| Crystal | Functional | Remark | Adsorption energy of the adatom attached to the step from the lower terrace, free-atom reference (negative = bound) [eV] |
|---|---|---|---|
| a single Ru adatom at an A step (with a square microfacet), with Ta in every third site of its edge, of Ru(0001) | r2SCAN+rVV10 | this method missed its lab check on metal adatoms; the slab's magnetism may be an artefact; the added element's arrangement is assumed | -6.417 |
| Cu/Cu(100), single adatom at a close-packed step with alternating Cu and Mg edge atoms | GGA-PBEsol | the same calculation in r2SCAN+rVV10 missed its lab check on metal adatoms; the adatom is metastable, as it's lower once it enters or rearranges the surface; the added element's arrangement is assumed | -3.934 |